Simulation summary

crystal & case & theory & remark & Ni 2p3/2 chemical shift referenced to the substrate's own Ni 2p3/2 line [eV] \\
\hline
bare Ni(111) & surface Ni atom (bonded to 9 Ni, and to C and Mo of the adsorbate; 0.1 Å above the adsorbate-free surface's top heavy atom; one of 2 alike) beside reacted Mo(CO)6 (split into C5MoO5 (on Ni) and CO (on Ni)), coverage 1.20 per nm² & RPBE ΔSCF on r2SCAN+rVV10 geometries & its lab check passed, but had no case like this; other products may be lower; about the mean of a spin-split line & -0.22 \\